Calculated properties

* V8Mn2Co (space group C2/m): r²SCAN N_3d(EF) of V in states/(eV·V atom) 0.64, N_3d(EF) of Mn in states/(eV·Mn atom) 0.30, N_3d(EF) of Co in states/(eV·Co atom) 0.51
* PdRhMg4La2 (space group Amm2, #38): r²SCAN electric field gradient (EFG) Vzz at rhodium nuclei 13.4 ×10²¹ V/m², rhodium electric field gradient (EFG) asymmetry parameter 0.60, electric field gradient (EFG) Vzz at palladium nuclei 12.4 ×10²¹ V/m², palladium electric field gradient (EFG) asymmetry parameter 0.49, magnitude of the Pd quadrupole coupling constant 198 MHz, highest pure quadrupole resonance frequency of palladium 56.8 MHz
* ScNiBaS3 (space group P-1, #2): r²SCAN average Bader charge of Ba 1.46 e, average Bader charge of Ni 0.42 e, average Bader charge of Sc 1.86 e, average Bader charge of S -1.25 e
* 312 MAX phase SnHf3C2: r²SCAN E_f -0.95 eV atom⁻¹